krypton (Fm-3m, no. 225)
functional: HSE06+D3
bulk modulus: 2 GPa
measured: Kr (fcc, Fm-3m): bulk modulus 3.5 GPa (low temperature)

BiRbS2 (R3m, no. 160)
functional: r²SCAN
bulk modulus: 41 GPa

PbRhZrLi (F-43m, no. 216)
functional: r²SCAN
bulk modulus: 124 GPa

NpCs2Cl6 (Fm-3m, no. 225)
functional: GGA-PBEsol
remark: doubtful: the differences between the cells may be largely numerical noise or rounding
bulk modulus: 10 GPa